## GaN (P63mc) with Ti on 6.25% of the Ga sites (2.7×10²¹ cm⁻³), periodic array of neutral dopants, at the undoped r2SCAN lattice, site symmetry m, no spin-orbit coupling
r2SCAN results
remark: not checked against measurements; another form is close in energy, and other methods may prefer it; dopant states pin the Fermi level, so the carrier count is an estimate
rms electron–impurity matrix element times supercell volume at momentum transfer 0.61 Å⁻¹, 1.21 eV from the band edge: 33 eV Å³

## Pt-Al compound PtAl (P213), free-standing (100) slab, 0.73 nm thick,, 6-atomic-layer slab, both surfaces Al/Pt-terminated and cut 0.92 Å above the next Al/Pt layer, ordered O adlayer on the top surface at 4.2 atoms/nm²
PBEsol + non-self-consistent spin-orbit coupling on rescaled r2SCAN geometries results
Fermi-level DOS normalized per conductor atom: 0.400 states/(eV atom)

## clean (0001) surface of cobalt, F atom (bonded to 3 Co of the surface; one of 3 alike) of reacted ClF3 (split into Cl (on Co) and 3 × F (on Co)), adsorbed at an areal density of 1.19/nm²
PBEsol ΔSCF on r2SCAN+rVV10 geometries results
remark: not checked against measurements; other products may be lower
ΔEB(F 1s) + Φ(adsorbate-free surface), relative to the average over 3 F bonded to Cl in gaseous ClF3: -4.23 eV

## bare β-Ga2O3(010), ligand transfer O* + BF3 → O-BF2* + F*, which hands F to a top Ga atom (originally bonded to 3 O), 1.37 nm² cell
transition-state theory on rev-vdW-DF2//r2SCAN+rVV10 results
remark: not checked against measurements; the surface is metastable, as it has a lower form
log10(k/s⁻¹) from the adsorbed state at 150 °C: 11.1
log10(k/s⁻¹) from the adsorbed state at 250 °C: 11.5
log10(k/s⁻¹) from the adsorbed state at 350 °C: 11.8

## ZrSi2 (Cmcm), Ir on Zr's site
RPBE on r2SCAN geometries results
remark: not checked against measurements
dissolution energy of Ir with elemental bulk Ir and Zr as reference states: 2.32 eV

## pristine (001) facet of monoclinic-phase ZrO2, ordered monolayer of the alcohol C18H38O (R-OH → RO* + H*, R = octadecyl, H* on a surface anion), surface density 2.48 molecules per nm², 2 in each cell
rev-vdW-DF2 results
remark: this kind of calculation missed its lab check; such tilts were far too large
avg. tail tilt vs. surface normal: 64.5 °

## amorphous indium gallium zinc oxide with an atomic ratio of In:Ga:Zn = 3:2:1, O atom (bonded to 3 In and 1 Zn; 2.97 Å from the defect) at an O vacancy (charge 0; the missing O was bonded to 2 In, 1 Ga and 1 Zn; nearest metals Ga at 1.5 Å, In at 2.1 Å, In at 2.6 Å, Zn at 2.9 Å and Zn at 3.0 Å)
r2SCAN results
remark: not checked against measurements; a learned potential made the glass; with the core hole its sign may differ
ΔEB(O 1s, initial state) with respect to the pristine-film O average: -0.26 eV
defect-induced initial-state shift in the O 1s binding energy of the same atom: 0.20 eV

## boron nitride (F-43m), Ti atom occupying a B lattice site, spin state with total moment 0 μB for defect charge +1 and 1 μB for defect charge 0
r2SCAN results
remark: such values missed their lab check
emission linewidth at 0 K for electron capture by the +1 charge state: 0.59 eV
full width at half maximum of the emission band at 0 K for hole capture at charge 0: 0.57 eV

## aqueous-phase reaction of OH⁻/N(CH3)4⁺ with the low-k OSG model cluster Si(OSiH3)(CH3)2–OSiH3 that breaks the Si–O bond, extra explicit H2O: 3, etchant: 1 mol/L, preassociated, mechanism: associative
PBE0-D3(BJ)/SMD//B3LYP-D4 results
remark: this method missed its lab check
ΔG‡(25 °C, largest rise from reactants or any earlier minimum): 64.2 kJ/mol
decadic logarithm of the Eyring–Polanyi rate per bond in s⁻¹ at 25 °C with the pre-formed etchant complex at 1 mol dm⁻³: 1.5

## Si vacancy defect near the (111) Si/SiO2 interface, 8.0 Å on the Si side of interface 1, site bonded to 4 Si atoms
TASK results
remark: one site in one model; shallow levels aren't counted
thermodynamically stable charge state with the Fermi level at the Si valence band maximum: 0.00 e
most stable charge state for a Fermi level at the Si conduction-band edge: -2 e

## aqueous cleavage of the Sn-O bond of Sn(CH3)2(OH)-OSn(OH)2CH3 (a cluster model of a tin-oxo resist) by acid hydrolysis with H3O⁺, 3 additional explicit water molecules, 1 M etchant, hydrolysis
r2SCAN-D4/SMD//B3LYP-D4 results
remark: this method missed its lab check; rough, as its top isn't a saddle; the metal has fewer neighbors than in many solids, so may react far more easily than its film; the metal may hold too few waters; ωB97M-V's barriers on metals are below measured ones; forms with a further bridge, which can be much lower, were left out
ΔG‡(25 °C, largest rise from reactants or any earlier minimum): 34.8 kJ/mol
decadic logarithm of the Eyring–Polanyi rate per bond in s⁻¹ at 25 °C with etchant at 1 mol dm⁻³: 6.7

## gas-phase dissociative electron attachment e⁻ + ScH(NEtMe)2 → ScH(NEtMe)⁻ (rearranged) + NEtMe
PBE0-D3(BJ)//ωB97X-D3(BJ) results
remark: not checked against measurements
thermodynamic threshold (T = 0 K): 3.09 eV

## one V adatom on pristine θ-TaN(0001) with Ta termination
transition-state theory on RPBE with rev-vdW-DF2's prefactor results
remark: the same calculation in r2SCAN+rVV10 missed its lab check on barriers; only a scale, as the barrier is under 3 kT
single-path hopping rate in the most favorable direction at 250 °C: 1.3e+11 s⁻¹
single-path hopping rate in the most favorable direction at 400 °C: 2.4e+11 s⁻¹

## amorphous Si3N4 with 4.3 NH2 and 4.3 NH per nm², C atom (in a molecule with no bond to the surface; bonded to 3 H and Si; one of 3 alike) of intact adsorbed SiMe3(NMe2), coverage 0.86 per nm²
r2SCAN on r2SCAN+rVV10 geometries results
remark: one small patch, and a learned potential made the glass; the surface is metastable, as it has a lower form
Bader atomic charge q(C) in the electronic ground state: -0.74 e
Bader charge on C in the core-hole state, including the charge of the hole: -1.39 e
adsorbate's uptake of Bader electrons in response to core ionisation (overstates the charge transfer): 0.05

## surface reaction O3_ads → O2_ads + O_ads on Ru(0001) with 2.9 × 10¹⁴ cm⁻² of preadsorbed PF3, in-plane cell area 1.02 nm²
harmonic transition-state theory on rev-vdW-DF2 results
remark: this method missed its lab check on clean surfaces' barriers; an adsorbed state may be short-lived; no saddle was found on the path
lg(k_rev/s⁻¹) at 300 °C, site-normalised, unit coverages: -40.7

## chlorinated rutile TiO2(110), with 2.6 terminal Cl and 2.6 bridging Cl per nm², S atom (bonded to H and C, and to Ti of the surface; donating an H bond to O) of intact adsorbed EtSH, adsorbed at an areal density of 0.87/nm²
PBEsol ΔSCF on r2SCAN+rVV10 geometries results
remark: not checked against measurements
ΔEB(S 2p3/2) relative to S bound to H and C in C₂H₅SH(g): 0.06 eV

## non-crystalline Al2O3 with OH, rearranged, then with 5.4 chlorine per nm² replacing OH, recoil ejection of AlCl from the surface, kick along the outward normal to the group fragment of 1 Al and 1 Cl as a whole with ligands that it shared with its neighbours, which has 3 Al-O and 1 Cl-Al bonds to the surface and whose Al lies 3.80 Å below the highest atom, 1.11 nm² cell at 0 K, one trajectory after a recoil of 28.84 eV
r2SCAN molecular dynamics results
remark: a learned potential made the glass
force pulling the fragment of 1 Al and 1 Cl back (at 5.74 fs): 5.61 eV/Å
force pulling the fragment of 1 Al and 1 Cl back (at 11.6 fs): 7.02 eV/Å
force pulling the fragment of 1 Al and 1 Cl back (at 17.66 fs): 6.88 eV/Å
force pulling the fragment of 1 Al and 1 Cl back (at 24 fs): 6.26 eV/Å
force pulling the fragment of 1 Al and 1 Cl back (at 30.71 fs): 5.36 eV/Å
force pulling the fragment of 1 Al and 1 Cl back (at 39.05 fs): 2.86 eV/Å

## Si(111) slab with every first-layer Si singly terminated by Cl, surface Cl atom (bonded to Al of the adsorbate; 3.0 Å above the adsorbate-free surface's top heavy atom) beside reacted AlMe2(OiPr) (split into C4H10AlClO (with Cl from the slab, with no bond to the surface) and CH3 (on Si)), adsorbed at an areal density of 0.87/nm²
r2SCAN on r2SCAN+rVV10 geometries results
remark: other products may be lower
Bader atomic charge q(Cl) in the electronic ground state: -0.82 e
Bader charge on Cl in the core-hole state, including the charge of the hole: 0.01 e

## low-density amorphous InGaZnO4 (5.24 g/cm³), O atom (bonded to 1 Ga and 2 Zn; 3.21 Å from the defect) at interstitial H (charge +1; as a hydroxyl; nearest metals Ga at 2.4 Å, In at 2.6 Å, Zn at 2.7 Å, Ga at 2.9 Å and Zn at 3.4 Å)
LAK on r2SCAN geometries results
remark: such values missed their lab check; a learned potential made the glass
¹⁷O QCC (C_Q): 4.21 MHz

## O vacancy with 2 F atoms added near the interface between HfO2 and GaN(0001), depth 0.8 Å in a-HfO2 from interface 1 with the Ga face (0001) of GaN
r2SCAN results
remark: one site in one model; includes a wider rearrangement of the stack; a lower structure may be missing; not checked against measurements
binding energy relative to 2 free F atoms (positive if bound), Fermi level at the VBM of GaN: 8.27 eV
binding energy w.r.t. 2 gas-phase F atoms (positive when bound), mid-gap Fermi level of GaN: 10.63 eV

## monoclinic hafnium oxide, Sn atom occupying a Hf lattice site next to an interstitial N atom, charge +2, spin 1/2, about C1 symmetry, nucleus: Sn with 6 O at 2.03 to 2.29 Å, part of the defect, 3.3 Å from the atom with the most spin
HSE06 results
remark: the isotropic part lacks core polarization
principal ¹¹⁹Sn hyperfine coupling constant of smallest magnitude: -33.7 MHz
A(¹¹⁹Sn) principal value (middle in magnitude): -34.8 MHz
largest-magnitude ¹¹⁹Sn A-tensor principal component: -48.9 MHz

## second transition state in the aqueous cleavage of the Si-O bond of SiF3-OHf(OH)3 (a cluster model of a silicate of Hf) by H3PO4, 3 further explicit waters, etchant at 1 mol/L, associative path; at this point: H transfer
ωB97M-V/SMD//B3LYP-D4 results
Wiberg bond order (WBO) of the silicon–oxygen bond to the leaving group: 0.68
IAO charge on the central Si atom: 2.01 e
IAO charge on the leaving O: -0.91 e

## amorphous In-Ga-Zn oxide (In:Ga:Zn = 4:1:1), In atom (bonded to 5 O; to 6 O without the defect; 2.56 Å from the defect) at an O vacancy (charge +2; the missing O was bonded to 4 In; nearest metals In at 2.0 Å, In at 2.3 Å, In at 2.5 Å, In at 2.6 Å and In at 3.1 Å)
LAK on r2SCAN geometries results
remark: such values missed their lab check, which had only other elements; a learned potential made the glass; includes a lasting rearrangement of the glass
¹¹⁵In NMR quadrupolar coupling parameter C_Q: 270 MHz

## reaction 1/2 [RhCl(CO)2]2(g) + 1/2 [AlCl3]2(g) + 2 H2(g) → RhAl(s) + 2 CO(g) + 4 HCl(g)
optB88-vdW//rev-vdW-DF2 results
remark: this method missed its lab check, putting depositions too far uphill
Gibbs reaction energy at 400 °C, all gases at 1 bar each: 0.47 eV

## zirconium nitride (Fm-3m), randomly distributed Ru_Zr substitutional defects, defect-to-lattice-site ratio 12.0:100, corresponding to 24% of the zirconium positions
PBEsol results
minimum interatomic distance r_min for Ru-Ru pairs: 2.66 Å
minimum interatomic distance r_min for Ru-Zr pairs: 2.61 Å
minimum interatomic distance r_min for Ru-N pairs: 1.94 Å
minimum interatomic distance r_min for Zr-Zr pairs: 2.94 Å
minimum interatomic distance r_min for Zr-N pairs: 2.03 Å
minimum interatomic distance r_min for N-N pairs: 2.63 Å

## aqueous cleavage of the Si-N bond of SiCl(OH)2-NHSiH3 (a cluster model of nitride with leftover Cl) by HO2⁻ (keeping its O-O bond), 3 added explicit waters, c(etchant) = 1 mol/L, along the associative path
ωB97M-V/SMD//B3LYP-D4 results
remark: this method missed its lab check
relative free energy ΔG of the adduct INT3 at 25 °C with the separated reactants as reference: 7.1 kJ/mol
TS4 Gibbs energy ΔG referenced to the separate reactants at 25 °C (Si–N bond rupture): 10.1 kJ/mol
ΔG(separated reactants → product complex) at 25 °C: -31.2 kJ/mol

## α-cristobalite SiO2(101) surface with 4.9 single silanol groups per nm², band of the antisymmetric Hf-Cl stretch of Cl bonded to Hf (one mode per cell) at the reacting site after the step Zr-O-H* + HfCl4 → Zr-O-HfCl3* + HCl (earlier: ZrCl4 binds at O-H and loses Cl as HCl, then H2O replaces the grafted group's Cl with OH, releasing HCl (three times)), in-plane cell area of 1.6 nm²
r2SCAN+rVV10 results
remark: the product may have lower forms
average length of the bonds undergoing the stretching vibration: 2.403 Å
Cartesian spring constant between the bonded atoms along the internuclear axis: 9.8 eV/Å²

## aqueous cleavage of the In-O bond of In(OH)2(H2O)-OGa(OH)2(H2O) (a cluster model of an oxide of In, Ga, Zn or Sn, such as IGZO or ITO) by F⁻, explicit solvation by 3 further H2O, 1 mol dm⁻³ etchant, mechanism in which the metal first coordinates the new ligand
ωB97M-V/C-PCM//B3LYP-D4 results
remark: this method missed its lab check; includes the metal's uptake of water; the metal may hold too few waters; forms with a further bridge, which can be much lower, were left out
reactant-complex free energy at 25 °C, referenced to the free reactants: -65.9 kJ/mol
ΔG‡(TS1) vs. separated reactants (In–F formation, 25 °C): -32.4 kJ/mol
ΔG(separated reactants → product complex) at 25 °C: -58.2 kJ/mol

## the reaction Mo(C6H6)2* → Mo(cyclo[CCHCHCHCHCH])(C6H6)* + H* on Mo(110)
harmonic transition-state theory on rev-vdW-DF2 results
remark: this method missed its lab check on barriers; an adsorbate's ring lies on the surface, and has nearly left its metal
lg(k_rev/s⁻¹) at 300 °C, site-normalised, unit coverages: -23.5

## amorphous Ga-Zn oxide (Ga:Zn = 1:1), Zn atom (bonded to 4 O; 3.53 Å from the defect) at an O vacancy holding one H (charge -1; as H on metal; the missing O was bonded to 2 Ga and 1 Zn; nearest metals Zn at 1.7 Å, Ga at 1.9 Å, Zn at 2.5 Å, Zn at 3.0 Å and Ga at 3.1 Å)
r2SCAN results
remark: such values missed their lab check; a learned potential made the glass; metals trap two of the electrons; includes a lasting rearrangement of the glass
⁶⁷Zn quadrupole coupling constant (C_Q): 17.5 MHz
EFG tensor asymmetry: 0.88

## titanium nitride, vanadium atom occupying a Ti lattice site next to a missing Ti atom, in the most stable geometry along its diffusion pathway
PBEsol results
remark: not checked against measurements
local magnetic moment on the solute atom: 0.0 Bohr magnetons
defect-induced change in total magnetic moment: 0.0 Bohr magnetons

## monoclinic (P21/c) Hf0.5Zr0.5O2 with Sn on 6.25% of the cation sites, clamped to the polar phase's (111) plane at +2% biaxial strain, in its own lowest orientation, one quasi-random Hf15Zr15Sn2O64 cell
r2SCAN results
remark: not checked against measurements
ΔE relative to the polar Pca2_1 film: -9.9 meV per formula unit